| Compound | Symmetry | Functional | Polycrystalline shear modulus in the Voigt-Reuss-Hill approximation [GPa] | Modulus of elasticity (Hill average) [GPa] | C11 [GPa] | C12 [GPa] | C13 [GPa] | C33 [GPa] |
|---|---|---|---|---|---|---|---|---|
| L10 ZnPd | P4/mmm | PET-OMat-S (machine-learned potential) | 51.28 | 137.0 | 203.5 | 90.82 | 124.0 | 167.5 |